{"compound": "NiGa2Cl8", "space_group": "C2/c, no. 15", "method": "r2SCAN+U+rVV10", "single-axis rms displacement u_rms (Ni, 0 K) [Å]": 0.050, "single-axis rms displacement u_rms (Ga, 0 K) [Å]": 0.049, "single-axis rms displacement u_rms (Cl, 0 K) [Å]": 0.063}
{"compound": "CdGeO3 perovskite", "space_group": "Pnma", "method": "r2SCAN", "single-axis rms displacement u_rms (Cd, 0 K) [Å]": 0.035, "single-axis rms displacement u_rms (Ge, 0 K) [Å]": 0.033, "single-axis rms displacement u_rms (O, 0 K) [Å]": 0.054}
{"compound": "NiPd3S4", "space_group": "P42/m, no. 84", "method": "r2SCAN", "single-axis rms displacement u_rms (Ni, 0 K) [Å]": 0.041, "single-axis rms displacement u_rms (Pd, 0 K) [Å]": 0.036, "single-axis rms displacement u_rms (S, 0 K) [Å]": 0.045}
{"compound": "Ca3C3Se", "space_group": "P-6m2, no. 187", "method": "r2SCAN", "single-axis rms displacement u_rms (Ca, 0 K) [Å]": 0.054, "single-axis rms displacement u_rms (C, 0 K) [Å]": 0.067, "single-axis rms displacement u_rms (Se, 0 K) [Å]": 0.043}
{"compound": "Ba4Ti3O10", "space_group": "Fmm2", "method": "r2SCAN", "single-axis rms displacement u_rms (Ba, 0 K) [Å]": 0.035, "single-axis rms displacement u_rms (Ti, 0 K) [Å]": 0.039, "single-axis rms displacement u_rms (O, 0 K) [Å]": 0.058}
{"compound": "Ag2CuSbS4", "space_group": "I-42m", "method": "r2SCAN", "single-axis rms displacement u_rms (Ag, 0 K) [Å]": 0.058, "single-axis rms displacement u_rms (Cu, 0 K) [Å]": 0.056, "single-axis rms displacement u_rms (Sb, 0 K) [Å]": 0.039, "single-axis rms displacement u_rms (S, 0 K) [Å]": 0.055}
{"compound": "CrVO4-type vanadium(III) orthophosphate", "space_group": "Cmcm, no. 63", "method": "r2SCAN+U", "single-axis rms displacement u_rms (V, 0 K) [Å]": 0.038, "single-axis rms displacement u_rms (P, 0 K) [Å]": 0.038, "single-axis rms displacement u_rms (O, 0 K) [Å]": 0.053}
{"compound": "Y9In3N2", "space_group": "P-3m1, no. 164", "method": "r2SCAN", "single-axis rms displacement u_rms (Y, 0 K) [Å]": 0.041, "single-axis rms displacement u_rms (In, 0 K) [Å]": 0.040, "single-axis rms displacement u_rms (N, 0 K) [Å]": 0.059}
{"compound": "Ca3Zr2SnN6", "space_group": "C2/m, no. 12", "method": "r2SCAN", "single-axis rms displacement u_rms (Ca, 0 K) [Å]": 0.044, "single-axis rms displacement u_rms (Zr, 0 K) [Å]": 0.035, "single-axis rms displacement u_rms (Sn, 0 K) [Å]": 0.032, "single-axis rms displacement u_rms (N, 0 K) [Å]": 0.054}
{"compound": "LaNiSi2", "space_group": "Cmcm, no. 63", "method": "r2SCAN", "single-axis rms displacement u_rms (La, 0 K) [Å]": 0.033, "single-axis rms displacement u_rms (Ni, 0 K) [Å]": 0.042, "single-axis rms displacement u_rms (Si, 0 K) [Å]": 0.051}
{"compound": "Ag3Mn3TiS8", "space_group": "R-3m, no. 166", "method": "r2SCAN", "single-axis rms displacement u_rms (Ag, 0 K) [Å]": 0.052, "single-axis rms displacement u_rms (Mn, 0 K) [Å]": 0.047, "single-axis rms displacement u_rms (Ti, 0 K) [Å]": 0.064, "single-axis rms displacement u_rms (S, 0 K) [Å]": 0.057}
{"compound": "LaBiCu2O2S2", "space_group": "P4mm, no. 99", "method": "r2SCAN", "single-axis rms displacement u_rms (La, 0 K) [Å]": 0.033, "single-axis rms displacement u_rms (Bi, 0 K) [Å]": 0.032, "single-axis rms displacement u_rms (Cu, 0 K) [Å]": 0.061, "single-axis rms displacement u_rms (O, 0 K) [Å]": 0.056, "single-axis rms displacement u_rms (S, 0 K) [Å]": 0.053}